When a W_Hf-V_Zr pair in ordered Hf0.5Zr0.5O2 (Pc) (polar orthorhombic phase, Hf and Zr in alternate (001) planes, charge -3, spin 1/2, about C1 symmetry, nucleus: O with 1 W at 1.77 Å and 1 Zr at 2.20 Å, 1.77 Å from the atom with the most spin) is calculated with HSE06, the p-orbital spin population in the atom's PAW sphere is -0.028 electrons.

When a Ge_Y-Zr_Y pair in cubic O3Y2 (Ia-3) (charge +1, spin 1/2, on the Y site with 6 O at a mean 2.28 Å and the Y site with 6 O at a mean 2.28 Å, about C1 symmetry, nucleus: O with 1 Ge at 1.85 Å and 3 Y at 2.34 to 2.52 Å, 1.85 Å from the atom with the most spin) is calculated with HSE06 (remark: this charge is never the stable one), the p-orbital spin population in the atom's PAW sphere is 0.063 electrons.